Computed values

Formula & Space group & Method & Formation energy from the elements [eV per atom] \\
\hline
FeCo$_4$Pt$_3$ & Immm, #71 & DFT-r2SCAN & -0.2 \\
Tl3NpBr2F6 & P-3m1 & DFT-r2SCAN & -2.5 \\
BaZn2 & C2/m & DFT-r2SCAN & -0.2 \\
Y$_5$Ir$_4$Ge$_{10}$ & P4/mbm, #127 & DFT-r2SCAN & -0.8 \\
CsLiUI$_6$ & P-31c, #163 & r²SCAN+U & -1.3 \\
V$_2$InSn$_2$ & Cmce, #64 & DFT-r2SCAN & 0.0 \\
Zr$_3$Ru$_2$Ga$_4$ & C2/m, #12 & DFT-r2SCAN & -0.6 \\
Ta$_3$AsP$_6$O$_{24}$ & R3, #146 & DFT-r2SCAN & -2.5 \\
MgMnUO$_6$ & P4$_2$nm, #102 & r²SCAN+U & -2.7 \\
SrLaCu$_2$Si$_2$ & P-3m1, #164 & DFT-r2SCAN & -0.5 \\
BaGeS$_3$ & P2$_1$/c, #14 & r²SCAN+rVV10 & -1.3 \\
Ba$_2$CrZrO$_6$ & I4/mmm, #139 & r²SCAN+U & -3.1 \\